First-principles data

Calculations on a chromium-for-gallium substitution in gallium monophosphide (GaP) (charge -2, spin 5/2, about Td symmetry, nucleus: P with 3 Ga at 2.31 Å and 1 Cr at 2.40 Å, 2.4 Å from the atom with the most spin, mean of 4 alike) with hybrid DFT (HSE06) (remark: the isotropic part lacks core polarization) yield a weakest principal phosphorus-31 hyperfine coupling of -39.3 MHz, a ³¹P A-tensor principal component of second-largest magnitude of -39.3 MHz and a ³¹P A-tensor principal component of greatest magnitude of -42.5 MHz.